r2SCAN+U run on NiCr3O6 in Ia-3 finished: mass density = 5.24 g/cm³, formation energy ΔEcp relative to the most competing phases = 62 meV per atom, DOS(EF) = 0.22 per eV per atom
r2SCAN run on Co2 Ge1 Hf1 (210) in Fm-3m, cubic finished: surface energy σ = 2.32 J/m^2
r2SCAN run on C21 Li1 S4 V2 in P1, triclinic (remark: the magnetic order is undecided) finished: net magnetic moment μ = 0.10 μB/atom
HSEsol run on rubidium hexachloroplumbate (Rb2PbCl6) in Fm-3m, cubic finished: calculated Eg^dir = 2.57 eV, calculated E_gap with SO coupling = 2.57 eV, mass density = 3.67 g/cm³, formation energy ΔEcp relative to the most competing phases = -42 meV per atom
r2SCAN+rVV10 run on MoNSeO7 in P-1 finished: volume per atom = 13.1 Å³/atom
r2SCAN+rVV10 run on H2 N2 O4 Si3 in C2/c, monoclinic finished: mass density = 2.51 g/cm³, formation energy ΔEcp relative to the most competing phases = 23 meV per atom, E_coh = 5.67 eV per atom
HSE06+D3 run on Bi2 Ir1 Se5 in C2/m, monoclinic finished: calculated Eg = 0.89 eV
r2SCAN run on B1 Ir1 Mn1 in Amm2, orthorhombic finished: net magnetic moment μ = 0.14 μB/atom